Calculated properties

When Ta2WMo3 (Amm2) is calculated with DFT-r2SCAN, the formation enthalpy is -0.09 eV atom⁻¹. We ran DFT-r2SCAN on B2InLuO6 (R-3) and found that its static dielectric constant is 10.6. We ran MACE-MPA-0 (machine-learned potential) on Ta2Ti3CN4 (P3m1) and found that its atomic volume is 10.5 Å^3/atom. We ran DFT-PBEsol on SrLaYAg (P4mm) and found that its atomic volume is 31.4 Å^3/atom. When HfSSe (P2/m) is calculated with r2SCAN+D3(BJ), the atomic volume is 23.9 Å^3/atom. We ran DFT-r2SCAN on Pd6SiY (P4/mmm) and found that its crystal density is 9.985 g/cm³, its average distance from each atom to its closest neighbor is 2.708 Å, its unit-cell edge length a is 4.039 Å, its length of lattice vector c is 7.701 Å and its average Si-site bond length (12 nearest neighbors) is 2.725 Å. When rock-salt ZnS (Fm-3m) is calculated with optB88-vdW, the DOS within ~0.2 eV of E_F is 0.267 states/eV per atom and the Fermi-surface average of v_F is 3.400 10⁵ m/s. When RbF2 (I4/mmm) (+3% uniaxial strain along [100]) is calculated with SevenNet-l3i5 (machine-learned potential), the frequency of the lowest Γ-point optical mode (negative values denote imaginary frequencies) is 105.9 1/cm. We ran MACE-MPA-0 (machine-learned potential) on Ag3HgTi4 (I4/mmm) and found that its elastic stiffness constant C44 is 71.86 GPa, its Hill-averaged Poisson ratio is 0.349, its v_L (polycrystal) is 4.372 km s⁻¹, its polycrystalline transverse sound velocity is 2.107 km s⁻¹ and its Θ_D (elastic) is 271.4 K. When Ti3Se (Cmcm) is calculated with MACE-MPA-0 (machine-learned potential), the atomic volume is 16.4 Å^3/atom. We ran DFT-PBEsol on C4HfNbTi2 (P2/m) and found that its Θ_D (elastic) is 748.9 K. When L12 Ni3Pd (Pm-3m) is calculated with MGGAC (remark: doubtful), the Fermi-surface average of v_F is 2.584 10⁵ m/s. When C4Mo2TaW (P2/m) is calculated with DFT-PBEsol (remark: without LO-TO splitting), the highest phonon wavenumber at q = 0 (without LO–TO splitting) is 708 1/cm. When C4Nb3Zr (Pm-3m) is calculated with optB88-vdW, the DOS within ~0.2 eV of E_F is 0.354 states/eV per atom. We ran DFT-r2SCAN on F6MoSr (I4/m) (ε_[110] = -2%, uniaxial) (remark: doubtful: the cells may differ in a second way, such as a distortion that only some of them made, so their differences needn't come from the stated change) and found that its strain energy is -17.34 meV atom⁻¹. We ran PET-OMat-S (machine-learned potential) on BaO8V2Zr (P-3m1) and found that its K_0 is 63 GPa.